Task: estimate the r²SCAN with a full core hole result for an O atom (neighbours Zn at 1.89 Å (which has 4 O), Zn at 1.90 Å (4 O), Zn at 1.99 Å (4 O), Zn at 2.10 Å (5 O)) in amorphous InGaZnO4 (cooled at 270 K/ps) (defect-free, quenched sample 6, 1 eV broadening, energy scale calibrated to ZnO's measured peak) (remark: such values missed their lab check; a learned potential made the glass).
Answer: rising-edge energy at 0.25 Mb in the O K-edge absorption spectrum 532.07 eV, O K-edge XAS intensity-weighted average energy (IWAE, 528–548 eV) 538.89 eV, O K-edge NEXAFS peak position (1st of 3) 534.0 eV, O K-edge NEXAFS peak energy (2nd peak out of 3) 536.1 eV and O K-edge absorption peak energy (3rd of 3 peaks) 543.3 eV